First-principles data

r2SCAN+rVV10 gives initially clean W(110) after adsorption of 14.2 F atoms per nm² (simulation cell with a 0.85 nm² cross-section parallel to the surface) (remark: from a provisional projection) an average ICOHP of the F-W bonds for added F coordinated to 2 W of -3.05 eV and a ⟨ICOBI⟩(F–W), added F, CN_W = 2 of 0.32.